Relaxed structures from a DFT study of SiCl4 adsorbed on Si-terminated CoSi2(111) precovered with 3.4 (Cp) per nm²

They can include metastable forms and reference structures, such as a clean host or a free molecule. Learned potentials proposed many of the starting structures, and made any amorphous part.

A slab (C25Cl4Co48H25Si97), relaxed in rev-vdW-DF2 with the first 72 atoms held:
199
Lattice="13.1029 0 0 -6.5515 11.3475 0 0 0 32.5" pbc="T T F"
Si 4.368 0 6
Si 10.919 0 6
Si 1.092 1.891 6
Si 7.643 1.891 6
Si -2.184 3.783 6
Si 4.368 3.783 6
Si 1.092 5.674 6
Si 7.643 5.674 6
Si -2.184 7.565 6
Si 4.368 7.565 6
Si -5.46 9.456 6
Si 1.092 9.456 6
Co 2.184 0 6.772
Co 8.735 0 6.772
Co -1.092 1.891 6.772
Co 5.46 1.891 6.772
Co 2.184 3.783 6.772
Co 8.735 3.783 6.772
Co -1.092 5.674 6.772
Co 5.459 5.674 6.772
Co -4.368 7.565 6.772
Co 2.184 7.565 6.772
Co -1.092 9.456 6.772
Co 5.459 9.456 6.772
Si 0 0 7.544
Si 6.551 0 7.544
Si 3.276 1.891 7.544
Si 9.827 1.891 7.544
Si 0 3.783 7.544
Si 6.551 3.783 7.544
Si -3.276 5.674 7.544
Si 3.276 5.674 7.544
Si 0 7.565 7.544
Si 6.551 7.565 7.544
Si -3.276 9.456 7.544
Si 3.276 9.456 7.544
Si 2.184 0 9.088
Si 8.735 0 9.088
Si -1.092 1.891 9.088
Si 5.46 1.891 9.088
Si 2.184 3.783 9.088
Si 8.735 3.783 9.088
Si -1.092 5.674 9.088
Si 5.459 5.674 9.088
Si -4.368 7.565 9.088
Si 2.184 7.565 9.088
Si -1.092 9.456 9.088
Si 5.459 9.456 9.088
Co 0 0 9.861
Co 6.551 0 9.861
Co 3.276 1.891 9.861
Co 9.827 1.891 9.861
Co 0 3.783 9.861
Co 6.551 3.783 9.861
Co -3.276 5.674 9.861
Co 3.276 5.674 9.861
Co 0 7.565 9.861
Co 6.551 7.565 9.861
Co -3.276 9.456 9.861
Co 3.276 9.456 9.861
Si 4.368 0 10.633
Si 10.919 0 10.633
Si 1.092 1.891 10.633
Si 7.643 1.891 10.633
Si -2.184 3.783 10.633
Si 4.368 3.783 10.633
Si 1.092 5.674 10.633
Si 7.643 5.674 10.633
Si -2.184 7.565 10.633
Si 4.368 7.565 10.633
Si -5.46 9.456 10.633
Si 1.092 9.456 10.633
Si 6.474 -0.001 12.178
Si 13.013 0.014 12.173
Si 3.308 1.897 12.178
Si 9.856 1.885 12.177
Si -0.075 3.78 12.179
Si 6.463 3.765 12.171
Si -3.22 5.637 12.166
Si 3.335 5.66 12.193
Si -0.056 7.561 12.172
Si 6.446 7.562 12.161
Si -3.218 9.489 12.167
Si 3.332 9.465 12.191
Co 7.594 5.655 12.845
Co 7.595 9.472 12.839
Co 1.047 1.894 12.891
Co 7.597 1.888 12.892
Co 1.078 5.666 12.869
Co 1.073 9.46 12.87
Co -2.194 7.561 13.076
Co 4.362 0.027 13.199
Co 10.917 0.025 13.195
Co 4.371 3.755 13.204
Co 10.915 3.755 13.195
Co 4.358 7.564 13.184
Si 8.664 7.565 13.312
Si 2.116 0.003 13.487
Si 8.676 0.004 13.526
Si 2.127 3.778 13.535
Si 8.67 3.778 13.493
Si 2.129 7.565 13.508
Si -1.017 5.665 13.772
Si 5.529 5.67 13.805
Si -1.021 9.461 13.77
Si 5.531 9.459 13.799
Si -1.002 1.891 13.875
Si 5.551 1.889 13.877
Si 7.944 5.702 15.118
Si -5.155 9.423 15.11
Si 1.316 1.876 15.189
Si 7.867 1.896 15.189
Si 1.409 5.68 15.168
Si 1.409 9.449 15.172
Co -3.899 7.564 15.385
Si -1.712 7.56 15.398
Si 4.802 0.023 15.51
Si 11.355 0.003 15.496
Si -1.757 3.756 15.506
Si 4.8 3.762 15.504
Si 4.793 7.562 15.536
Co 9.115 0.025 15.726
Co 2.555 3.747 15.742
Co 9.123 3.789 15.672
Co 2.567 7.569 15.693
Co -3.974 11.337 15.66
Co -0.686 5.659 16.094
Co 5.887 5.677 16.105
Co 5.896 9.442 16.097
Co -0.689 9.466 16.088
Co -0.675 1.87 16.4
Co 5.885 1.91 16.427
Si 0.504 3.824 16.635
Si 7.12 3.877 16.631
Si -3.042 5.747 16.618
Si 0.469 7.563 16.638
Si -3.043 9.383 16.616
Si -5.984 11.242 16.625
Si 0.52 11.303 16.645
Si 3.497 1.857 16.661
Si 10.047 1.91 16.658
Si 3.559 5.637 16.707
Si 7.209 7.568 16.665
Si 3.586 9.478 16.718
C 11.733 1.393 18.332
C 8.315 7.557 18.253
C 5.145 2.401 18.374
C 9.277 6.336 18.37
C -3.831 8.781 18.365
H 11.929 0.338 18.512
H 5.3 3.469 18.535
C 3.793 1.785 18.596
C 10.359 1.935 18.598
C -0.42 2.436 18.6
H 2.609 6.672 18.645
C 6.133 1.401 18.653
C 3.334 5.838 18.68
H 3.499 8.194 18.71
C 3.388 9.287 18.669
H 8.768 5.457 18.79
H 1.119 9.395 18.849
H -4.346 9.659 18.783
H 7.165 1.64 18.917
H 0.616 2.221 18.872
H 5.336 6.92 18.943
C 4.086 0.453 19.139
H 9.646 1.275 19.106
H 3.045 2.393 19.113
C 5.428 0.232 19.174
C 10.602 3.271 19.162
C -1.17 3.562 19.157
C -2.702 6.887 19.174
H 7.689 7.557 19.168
C -2.703 8.239 19.169
C 4.643 6.166 19.312
C 2.084 9.7 19.251
H 1.791 4.342 19.412
H 9.809 3.932 19.505
H -0.715 4.498 19.48
C 2.782 4.772 19.549
H 5.466 9.729 19.479
H -0.631 10.668 19.507
H -3.233 11.1 19.452
H -1.928 6.273 19.633
H -1.929 8.86 19.621
C 4.393 9.884 19.585
C 4.835 5.346 20.385
C 2.315 10.459 20.362
C 3.665 4.503 20.551
C 3.749 10.563 20.575
Cl 0.834 0.167 21.013
H 5.717 5.325 21.026
H 1.556 10.903 21.006
H 3.531 3.772 21.348
H 4.219 11.101 21.398
Cl 7.027 8.323 21.88
Si -5.226 10.096 22.4
Cl -3.203 9.905 22.476
Cl -5.933 10.68 24.217

A slab (C25Cl4Co48H25Si97), relaxed in rev-vdW-DF2 with the first 72 atoms held:
199
Lattice="13.1029 0 0 -6.5515 11.3475 0 0 0 32.5" pbc="T T F"
Si 4.368 0 6
Si 10.919 0 6
Si 1.092 1.891 6
Si 7.643 1.891 6
Si -2.184 3.783 6
Si 4.368 3.783 6
Si 1.092 5.674 6
Si 7.643 5.674 6
Si -2.184 7.565 6
Si 4.368 7.565 6
Si -5.46 9.456 6
Si 1.092 9.456 6
Co 2.184 0 6.772
Co 8.735 0 6.772
Co -1.092 1.891 6.772
Co 5.46 1.891 6.772
Co 2.184 3.783 6.772
Co 8.735 3.783 6.772
Co -1.092 5.674 6.772
Co 5.459 5.674 6.772
Co -4.368 7.565 6.772
Co 2.184 7.565 6.772
Co -1.092 9.456 6.772
Co 5.459 9.456 6.772
Si 0 0 7.544
Si 6.551 0 7.544
Si 3.276 1.891 7.544
Si 9.827 1.891 7.544
Si 0 3.783 7.544
Si 6.551 3.783 7.544
Si -3.276 5.674 7.544
Si 3.276 5.674 7.544
Si 0 7.565 7.544
Si 6.551 7.565 7.544
Si -3.276 9.456 7.544
Si 3.276 9.456 7.544
Si 2.184 0 9.088
Si 8.735 0 9.088
Si -1.092 1.891 9.088
Si 5.46 1.891 9.088
Si 2.184 3.783 9.088
Si 8.735 3.783 9.088
Si -1.092 5.674 9.088
Si 5.459 5.674 9.088
Si -4.368 7.565 9.088
Si 2.184 7.565 9.088
Si -1.092 9.456 9.088
Si 5.459 9.456 9.088
Co 0 0 9.861
Co 6.551 0 9.861
Co 3.276 1.891 9.861
Co 9.827 1.891 9.861
Co 0 3.783 9.861
Co 6.551 3.783 9.861
Co -3.276 5.674 9.861
Co 3.276 5.674 9.861
Co 0 7.565 9.861
Co 6.551 7.565 9.861
Co -3.276 9.456 9.861
Co 3.276 9.456 9.861
Si 4.368 0 10.633
Si 10.919 0 10.633
Si 1.092 1.891 10.633
Si 7.643 1.891 10.633
Si -2.184 3.783 10.633
Si 4.368 3.783 10.633
Si 1.092 5.674 10.633
Si 7.643 5.674 10.633
Si -2.184 7.565 10.633
Si 4.368 7.565 10.633
Si -5.46 9.456 10.633
Si 1.092 9.456 10.633
Si 13.014 0.015 12.172
Si 3.308 1.896 12.178
Si 9.857 1.885 12.177
Si -0.075 3.782 12.18
Si 6.464 3.764 12.171
Si -3.219 5.638 12.166
Si 3.334 5.66 12.193
Si -0.056 7.561 12.173
Si 6.446 7.563 12.16
Si -3.217 9.488 12.167
Si 3.331 9.465 12.191
Si -0.076 11.344 12.178
Co 7.594 5.655 12.844
Co 7.595 9.472 12.838
Co 1.048 1.895 12.891
Co 7.597 1.887 12.891
Co 1.078 5.667 12.871
Co 1.073 9.458 12.871
Co -2.193 7.56 13.079
Co 4.362 0.024 13.196
Co 10.917 0.027 13.192
Co 4.37 3.753 13.201
Co 10.916 3.757 13.196
Co 4.358 7.564 13.185
Si 8.664 7.565 13.31
Si 2.116 0.004 13.487
Si 8.677 0.003 13.528
Si 2.127 3.779 13.538
Si 8.67 3.777 13.49
Si 2.13 7.564 13.514
Si -1.016 5.666 13.779
Si 5.527 5.669 13.798
Si -1.019 9.459 13.775
Si 5.529 9.461 13.794
Si -1.001 1.893 13.876
Si 5.549 1.886 13.874
Si 7.946 5.7 15.114
Si -5.154 9.425 15.107
Si 1.317 1.877 15.189
Si 7.867 1.893 15.187
Si 1.404 5.683 15.172
Si 1.408 9.448 15.175
Co -3.901 7.564 15.384
Si -1.712 7.559 15.404
Si 4.799 0.017 15.505
Si 11.352 0.006 15.494
Si -1.755 3.758 15.508
Si 4.798 3.758 15.5
Si 4.793 7.562 15.535
Co 9.113 0.024 15.729
Co 2.554 3.749 15.745
Co 9.123 3.788 15.666
Co 2.566 7.572 15.704
Co -3.975 11.333 15.661
Co -0.69 5.661 16.106
Co 5.887 5.672 16.094
Co 5.893 9.446 16.088
Co -0.691 9.464 16.096
Co -0.674 1.873 16.397
Co 5.881 1.902 16.422
Si 0.505 3.826 16.646
Si 7.117 3.869 16.62
Si -3.051 5.748 16.622
Si 7.197 7.57 16.643
Si -3.045 9.377 16.625
Si -5.987 11.244 16.62
Si 0.515 11.302 16.642
Si 3.496 1.855 16.656
Si 10.049 1.913 16.654
Si 3.562 5.636 16.699
Si 0.47 7.566 16.653
Si 3.594 9.481 16.729
C 8.278 7.556 18.242
C 11.728 1.397 18.336
C 5.15 2.38 18.367
C 9.223 6.326 18.364
C -3.853 8.769 18.367
H 11.914 0.339 18.507
H 5.318 3.444 18.535
C 6.125 1.366 18.648
C 3.79 1.782 18.592
C 10.358 1.953 18.592
C -0.417 2.427 18.618
C 3.395 5.844 18.675
H 2.652 6.661 18.657
C 3.411 9.33 18.692
H 8.699 5.444 18.759
H 3.417 8.232 18.756
H -4.363 9.651 18.78
H 7.158 1.595 18.917
H 0.616 2.2 18.891
H 5.37 6.984 18.853
H 1.165 9.633 18.872
C 4.064 0.451 19.146
H 9.635 1.302 19.097
H 3.049 2.402 19.104
C 5.404 0.21 19.178
C 10.61 3.287 19.156
C -1.158 3.562 19.168
C 4.725 6.2 19.242
C -2.773 6.857 19.198
H 7.645 7.562 19.155
C -2.751 8.21 19.195
C 2.151 9.868 19.268
H 9.821 3.957 19.49
H 1.923 4.315 19.476
H -0.695 4.49 19.5
H 5.526 9.621 19.492
H -0.67 10.641 19.522
H -3.264 11.111 19.47
C 2.912 4.764 19.563
C 4.467 9.857 19.598
H -2.031 6.224 19.681
H -1.982 8.818 19.671
C 4.996 5.372 20.292
Cl 0.434 7.105 20.425
C 2.446 10.622 20.365
C 3.855 4.503 20.511
C 3.885 10.605 20.575
H 5.91 5.371 20.887
H 1.727 11.136 21.006
H 3.78 3.76 21.307
H 4.402 11.113 21.39
Si 1.144 7.18 22.337
Cl 3.125 7.598 22.337
Cl 0.806 5.378 23.229
Cl 0.13 8.639 23.34

A slab (C25Cl4Co48H25Si97), relaxed in rev-vdW-DF2 with the first 72 atoms held:
199
Lattice="13.1029 0 0 -6.5515 11.3475 0 0 0 32.5" pbc="T T F"
Si 4.368 0 6
Si 10.919 0 6
Si 1.092 1.891 6
Si 7.643 1.891 6
Si -2.184 3.783 6
Si 4.368 3.783 6
Si 1.092 5.674 6
Si 7.643 5.674 6
Si -2.184 7.565 6
Si 4.368 7.565 6
Si -5.46 9.456 6
Si 1.092 9.456 6
Co 2.184 0 6.772
Co 8.735 0 6.772
Co -1.092 1.891 6.772
Co 5.46 1.891 6.772
Co 2.184 3.783 6.772
Co 8.735 3.783 6.772
Co -1.092 5.674 6.772
Co 5.459 5.674 6.772
Co -4.368 7.565 6.772
Co 2.184 7.565 6.772
Co -1.092 9.456 6.772
Co 5.459 9.456 6.772
Si 0 0 7.544
Si 6.551 0 7.544
Si 3.276 1.891 7.544
Si 9.827 1.891 7.544
Si 0 3.783 7.544
Si 6.551 3.783 7.544
Si -3.276 5.674 7.544
Si 3.276 5.674 7.544
Si 0 7.565 7.544
Si 6.551 7.565 7.544
Si -3.276 9.456 7.544
Si 3.276 9.456 7.544
Si 2.184 0 9.088
Si 8.735 0 9.088
Si -1.092 1.891 9.088
Si 5.46 1.891 9.088
Si 2.184 3.783 9.088
Si 8.735 3.783 9.088
Si -1.092 5.674 9.088
Si 5.459 5.674 9.088
Si -4.368 7.565 9.088
Si 2.184 7.565 9.088
Si -1.092 9.456 9.088
Si 5.459 9.456 9.088
Co 0 0 9.861
Co 6.551 0 9.861
Co 3.276 1.891 9.861
Co 9.827 1.891 9.861
Co 0 3.783 9.861
Co 6.551 3.783 9.861
Co -3.276 5.674 9.861
Co 3.276 5.674 9.861
Co 0 7.565 9.861
Co 6.551 7.565 9.861
Co -3.276 9.456 9.861
Co 3.276 9.456 9.861
Si 4.368 0 10.633
Si 10.919 0 10.633
Si 1.092 1.891 10.633
Si 7.643 1.891 10.633
Si -2.184 3.783 10.633
Si 4.368 3.783 10.633
Si 1.092 5.674 10.633
Si 7.643 5.674 10.633
Si -2.184 7.565 10.633
Si 4.368 7.565 10.633
Si -5.46 9.456 10.633
Si 1.092 9.456 10.633
Si 13.013 0.015 12.173
Si 3.306 1.896 12.178
Si 9.855 1.885 12.177
Si -0.076 3.782 12.18
Si 6.462 3.764 12.171
Si -3.22 5.637 12.166
Si 3.333 5.66 12.193
Si -0.057 7.56 12.173
Si 6.445 7.563 12.16
Si -3.218 9.488 12.167
Si 3.33 9.465 12.191
Si -0.077 11.344 12.178
Co 7.592 5.655 12.844
Co 7.594 9.472 12.838
Co 1.046 1.895 12.891
Co 7.595 1.887 12.891
Co 1.076 5.667 12.871
Co 1.071 9.458 12.871
Co -2.195 7.56 13.078
Co 4.36 0.024 13.195
Co 10.916 0.027 13.192
Co 4.369 3.753 13.201
Co 10.915 3.756 13.195
Co 4.357 7.564 13.185
Si 8.663 7.565 13.311
Si 2.115 0.004 13.487
Si 8.675 0.002 13.527
Si 2.125 3.779 13.538
Si 8.668 3.777 13.49
Si 2.129 7.564 13.514
Si -1.017 5.665 13.779
Si 5.526 5.669 13.798
Si -1.021 9.459 13.774
Si 5.528 9.46 13.795
Si -1.003 1.893 13.876
Si 5.548 1.886 13.874
Si 7.943 5.7 15.114
Si -5.157 9.425 15.108
Si 1.314 1.877 15.19
Si 7.865 1.893 15.187
Si 1.402 5.682 15.172
Si 1.405 9.448 15.175
Co -3.904 7.564 15.384
Si -1.715 7.559 15.403
Si 4.797 0.017 15.505
Si 11.35 0.006 15.494
Si -1.758 3.758 15.508
Si 4.795 3.758 15.5
Si 4.79 7.562 15.536
Co 9.111 0.024 15.728
Co 2.551 3.749 15.745
Co 9.12 3.788 15.667
Co 2.564 7.572 15.704
Co -3.977 11.333 15.662
Co -0.692 5.661 16.105
Co 5.884 5.672 16.095
Co 5.89 9.446 16.09
Co -0.694 9.463 16.094
Co -0.676 1.872 16.399
Co 5.879 1.902 16.422
Si 0.502 3.826 16.645
Si 7.114 3.87 16.621
Si -3.054 5.747 16.622
Si 7.194 7.57 16.645
Si -3.048 9.377 16.625
Si -5.99 11.243 16.622
Si 0.513 11.301 16.641
Si 3.493 1.855 16.656
Si 10.046 1.913 16.653
Si 3.559 5.636 16.7
Si 0.466 7.566 16.651
Si 3.591 9.48 16.73
C 8.276 7.556 18.243
C 11.722 1.395 18.336
C 5.146 2.38 18.367
C 9.221 6.326 18.364
C -3.855 8.768 18.367
H 11.908 0.337 18.506
H 5.315 3.444 18.536
C 6.121 1.366 18.648
C 3.786 1.782 18.592
C 10.352 1.951 18.591
C -0.424 2.425 18.62
C 3.386 5.843 18.676
H 2.644 6.661 18.657
C 3.396 9.327 18.691
H 8.697 5.444 18.76
H 3.427 8.229 18.757
H 1.141 9.58 18.845
H -4.364 9.651 18.78
H 7.154 1.595 18.917
H 0.61 2.198 18.893
H 5.363 6.981 18.861
C 4.061 0.45 19.144
H 9.628 1.299 19.094
H 3.045 2.402 19.103
C 5.4 0.209 19.176
C 10.603 3.284 19.155
C -1.165 3.56 19.168
C 4.715 6.197 19.247
C -2.773 6.856 19.197
H 7.643 7.562 19.156
C -2.752 8.209 19.194
C 2.118 9.839 19.251
H 9.814 3.953 19.489
H 1.91 4.314 19.47
H -0.703 4.488 19.502
H 5.494 9.662 19.518
H -0.674 10.639 19.516
H -3.268 11.11 19.467
C 2.899 4.762 19.561
C 4.429 9.879 19.608
H -2.032 6.223 19.68
H -1.982 8.817 19.669
C 4.981 5.369 20.298
C 2.384 10.605 20.348
C 3.839 4.5 20.513
Cl 0.424 7.085 20.474
C 3.82 10.619 20.575
H 5.893 5.367 20.897
H 1.646 11.107 20.977
H 3.761 3.758 21.308
H 4.316 11.141 21.393
Si 1.161 7.146 22.377
Cl 3.134 7.6 22.353
Cl 0.869 5.327 23.251
Cl 0.138 8.572 23.418

A slab (C25Cl4Co48H25Si97), relaxed in rev-vdW-DF2 with the first 72 atoms held:
199
Lattice="13.1029 0 0 -6.5515 11.3475 0 0 0 32.5" pbc="T T F"
Si 4.368 0 6
Si 10.919 0 6
Si 1.092 1.891 6
Si 7.643 1.891 6
Si -2.184 3.782 6
Si 4.368 3.782 6
Si 1.092 5.674 6
Si 7.643 5.674 6
Si -2.184 7.565 6
Si 4.368 7.565 6
Si -5.46 9.456 6
Si 1.092 9.456 6
Co 2.184 0 6.772
Co 8.735 0 6.772
Co -1.092 1.891 6.772
Co 5.46 1.891 6.772
Co 2.184 3.782 6.772
Co 8.735 3.782 6.772
Co -1.092 5.674 6.772
Co 5.46 5.674 6.772
Co -4.368 7.565 6.772
Co 2.184 7.565 6.772
Co -1.092 9.456 6.772
Co 5.46 9.456 6.772
Si 0 0 7.544
Si 6.552 0 7.544
Si 3.276 1.891 7.544
Si 9.827 1.891 7.544
Si 0 3.782 7.544
Si 6.552 3.782 7.544
Si -3.276 5.674 7.544
Si 3.276 5.674 7.544
Si 0 7.565 7.544
Si 6.552 7.565 7.544
Si -3.276 9.456 7.544
Si 3.276 9.456 7.544
Si 2.184 0 9.088
Si 8.735 0 9.088
Si -1.092 1.891 9.088
Si 5.46 1.891 9.088
Si 2.184 3.782 9.088
Si 8.735 3.782 9.088
Si -1.092 5.674 9.088
Si 5.46 5.674 9.088
Si -4.368 7.565 9.088
Si 2.184 7.565 9.088
Si -1.092 9.456 9.088
Si 5.46 9.456 9.088
Co 0 0 9.86
Co 6.552 0 9.86
Co 3.276 1.891 9.86
Co 9.827 1.891 9.86
Co 0 3.782 9.86
Co 6.552 3.782 9.86
Co -3.276 5.674 9.86
Co 3.276 5.674 9.86
Co 0 7.565 9.86
Co 6.552 7.565 9.86
Co -3.276 9.456 9.86
Co 3.276 9.456 9.86
Si 4.368 0 10.633
Si 10.919 0 10.633
Si 1.092 1.891 10.633
Si 7.643 1.891 10.633
Si -2.184 3.782 10.633
Si 4.368 3.782 10.633
Si 1.092 5.674 10.633
Si 7.643 5.674 10.633
Si -2.184 7.565 10.633
Si 4.368 7.565 10.633
Si -5.46 9.456 10.633
Si 1.092 9.456 10.633
Si 6.474 -0.001 12.178
Si 13.013 0.013 12.172
Si 3.308 1.896 12.177
Si 9.855 1.884 12.177
Si -0.076 3.78 12.178
Si 6.463 3.764 12.172
Si -3.222 5.637 12.166
Si 3.335 5.659 12.193
Si -0.057 7.561 12.172
Si 6.446 7.561 12.161
Si -3.218 9.489 12.167
Si 3.33 9.464 12.19
Co 7.593 5.654 12.846
Co 7.595 9.471 12.839
Co 1.047 1.893 12.889
Co 7.596 1.887 12.894
Co 1.077 5.666 12.869
Co 1.072 9.459 12.869
Co -2.195 7.561 13.075
Co 4.362 0.027 13.2
Co 10.916 0.023 13.192
Co 4.37 3.754 13.205
Co 10.913 3.755 13.191
Co 4.358 7.563 13.184
Si 8.664 7.564 13.313
Si 2.116 0.003 13.486
Si 8.676 0.003 13.529
Si 2.126 3.778 13.533
Si 8.668 3.778 13.495
Si 2.129 7.565 13.508
Si -1.019 5.665 13.77
Si 5.528 5.669 13.807
Si -1.021 9.461 13.771
Si 5.531 9.457 13.797
Si -1.004 1.89 13.872
Si 5.55 1.889 13.879
Si 7.94 5.7 15.12
Si -5.152 9.422 15.109
Si 1.316 1.875 15.185
Si 7.864 1.892 15.193
Si 1.41 5.682 15.168
Si 1.406 9.448 15.172
Co -3.902 7.561 15.386
Si -1.714 7.56 15.397
Si 4.802 0.024 15.512
Si 11.354 0 15.492
Si -1.762 3.757 15.502
Si 4.798 3.761 15.507
Si 4.793 7.561 15.537
Co 9.114 0.02 15.73
Co 2.553 3.746 15.739
Co 9.119 3.786 15.674
Co 2.566 7.572 15.694
Co -3.973 11.337 15.659
Co -0.688 5.659 16.09
Co 5.884 5.676 16.11
Co 5.901 9.44 16.093
Co -0.691 9.465 16.089
Co -0.68 1.87 16.388
Co 5.883 1.91 16.435
Si 0.498 3.821 16.625
Si 7.117 3.877 16.636
Si -3.045 5.745 16.617
Si 0.468 7.563 16.638
Si -3.044 9.382 16.611
Si -5.984 11.242 16.621
Si 0.519 11.3 16.65
Si 3.494 1.857 16.663
Si 10.044 1.906 16.656
Si 3.556 5.636 16.711
Si 7.209 7.566 16.671
Si 3.595 9.477 16.722
C 11.739 1.4 18.321
C 8.319 7.558 18.259
C 5.133 2.404 18.385
C 9.281 6.335 18.371
C -3.823 8.78 18.361
H 11.948 0.349 18.511
H 5.285 3.472 18.542
C 3.78 1.786 18.601
C 10.361 1.928 18.595
C -0.422 2.457 18.573
H 2.628 6.697 18.64
C 6.119 1.405 18.669
C 3.309 5.826 18.678
H 3.573 8.187 18.709
C 3.442 9.278 18.677
H 0.615 2.251 18.848
H 8.775 5.458 18.797
H -4.334 9.656 18.786
H 7.152 1.643 18.931
H 1.172 9.366 18.866
H 5.35 6.809 19.017
C 4.072 0.453 19.143
H 9.656 1.261 19.105
H 3.029 2.394 19.114
C -1.182 3.574 19.137
C 5.415 0.234 19.183
C 10.595 3.266 19.157
C -2.691 6.886 19.164
H 7.697 7.562 19.179
C -2.689 8.238 19.154
H 1.671 4.402 19.348
C 2.136 9.672 19.269
C 4.608 6.091 19.36
H -3.249 11.097 19.446
H 9.797 3.918 19.507
H -0.735 4.515 19.456
C 2.674 4.787 19.524
H 5.521 9.736 19.486
H -0.643 10.67 19.516
H -1.913 6.273 19.619
H -1.909 8.859 19.598
C 4.446 9.881 19.593
C 4.715 5.271 20.444
C 2.364 10.428 20.382
C 3.501 4.484 20.563
C 3.797 10.545 20.591
H 1.602 10.862 21.031
Cl 0.741 0.612 21.135
H 5.565 5.217 21.124
H 3.297 3.766 21.359
H 4.266 11.076 21.419
Cl -4.119 9.269 22.084
Si -4.675 11.148 22.625
Cl 3.53 0.954 22.906
Cl -5.771 11.086 24.339
